Computed values

ωB97M-V/SMD//B3LYP-D4 gives INT2 for In–P cleavage by H₂SO₄ in the InP cluster model In(OH)₂(H₂O)-PH₂ in aqueous solution (3 further explicit waters, etchant at 1 mol/L, its parts already together, a path on which the metal first binds the new group; at this point: with the bond whole and a new group other than water on the metal) an In–P(leaving group) Wiberg bond index of 0.53, a net atomic charge of the indium centre from intrinsic atomic orbitals of 1.46 e and an IAO-derived partial atomic charge on the P being displaced of 0.23 e.

ωB97M-V/SMD//B3LYP-D4 gives the aqueous In–P cleavage intermediate of In(OH)₂(H₂O)-PH₂ (cluster model for InP) with HBr as the attacking reagent (3 further explicit waters, etchant at 1 mol/L, its parts already together, a path on which the metal first binds the new group; at this point: with the bond whole and a new group other than water on the metal) an In–P(leaving group) Wiberg bond index of 0.93, a net atomic charge of the indium centre from intrinsic atomic orbitals of 1.17 e, an IAO-derived partial atomic charge on the P being displaced of -0.24 e and a bond order (Wiberg) of the new In–Br linkage of 0.76.

ωB97M-V/SMD//B3LYP-D4 predicts that the initial intermediate in aqueous-phase In–P bond breaking by HF in the In(OH)₂(H₂O)–PH₂ cluster model of InP (no further explicit waters, etchant at 1 mol/L, a path on which the metal first binds the new group; at this point: with the bond whole and no new group other than water on the metal) has an In–P(leaving group) Wiberg bond index of 0.56, a net atomic charge of the indium centre from intrinsic atomic orbitals of 1.53 e and an IAO-derived partial atomic charge on the P being displaced of 0.23 e.

ωB97M-V/SMD//B3LYP-D4 predicts that the 3rd TS of In-P scission in InP wet etching (etchant H₂SO₄, water solvent, cluster model In(OH)₂(H₂O)-PH₂) (3 further explicit waters, etchant at 1 mol/L, its parts already together, a path on which the metal first binds the new group; at this point: In-P breaks) has an In–P(leaving group) Wiberg bond index of 0.11, a net atomic charge of the indium centre from intrinsic atomic orbitals of 1.60 e and an IAO-derived partial atomic charge on the P being displaced of 0.08 e.